Formula, Case, Method, Remark, Result
a-InGaZnO (In:Ga:Zn = 5:1:3), "O atom (bonded to 2 In and 2 Zn; 3.46 Å from the defect) at an O vacancy holding one H (charge -1; as H on metal; the missing O was bonded to 4 In; nearest metals In at 1.7 Å, In at 1.8 Å, In at 2.2 Å, In at 2.4 Å and Zn at 3.2 Å)", r2SCAN, "such values missed their lab check; a learned potential made the glass; it may ionize in a larger cell; metals trap two of the electrons, and in HSE06 such forms are almost never as stable as charge +1; the sign means little, as η is near 1", ¹⁷O NMR quadrupolar coupling parameter C_Q 1.77 MHz; asymmetry ηQ of the quadrupole coupling tensor 0.98
amorphous gallium zinc oxide with an atomic Ga:Zn ratio of 2:1, "O atom (bonded to 2 Ga and 1 Zn; 3.05 Å from the defect) at an O vacancy (charge 0; the missing O was bonded to 2 Ga and 1 Zn; nearest metals Ga at 1.5 Å, Ga at 1.6 Å, Zn at 1.6 Å, Zn at 3.7 Å and Ga at 3.8 Å)", LAK on r2SCAN geometries, such values missed their lab check; a learned potential made the glass, ¹⁷O NMR quadrupolar coupling parameter C_Q -4.02 MHz